We ran a mean-field microkinetic model on r2SCAN+rVV10//rev-vdW-DF2 (worse than guessing on published processes) on thermal ALD of Mo on Mo(110) from Mo((CH3)3CN)2Cl2, then NH3, then H2 (doses: 10 Pa for 2 s then 100 Pa for 10 s then 100 Pa for 10 s, with 5 s purges) (remark: this model missed its lab check; the model has no sink for the precursor's carbon, so any that stays limits growth; no growth of Mo, with solid MoC favoured; that may be false, as this functional puts deposition too far uphill) and found that its net Mo GPC at 200 °C is 0.00 atoms/nm² and its net Mo GPC at 400 °C is 0.075 atoms/nm².